MnBiS₂ in C2/m, No. 12 / r²SCAN (remark: doubtful) / volume: 22.4 Å³/atom
CaLaIrZn in C2, No. 5 / SevenNet-l3i5 (machine-learned potential) / volume: 25.1 Å³/atom
TaAu4 in I4/m / MACE-MPA-0 (machine-learned potential) / volume: 17.5 Å³/atom
Cd3MgS2Se2 in C2/m / PET-OMat-S (machine-learned potential) / volume: 21.6 Å³/atom